gas-phase reaction Bi(NMe2)3 → Bi(NMe2)2 + NMe2
functional: CCSD(T)//PBE0-D3(BJ)
remark: not checked against measurements
bond strength as the dissociation enthalpy at T = 298 K: 196.6 kJ/mol